DFT results

PbCdPF (P4/nmm) | rVV10 | electron band mass 0.25 m_e
CuAu-ordered GaInSb$_2$, shear strain of +3.6% between the [100] and [001] directions | MACE-MPA-0 (machine-learned potential) (remark: without LO-TO splitting) | top zone-centre optical mode 194 1/cm
SnSiO$_4$ (R-3m, #166) | GGA-PBEsol | average volume per atom 22.4 Å³ per atom
Sr$_2$RbCsI$_6$ (P4/mmm, #123), P = 2 GPa | WC | calculated band gap E$_g$ 3.66 eV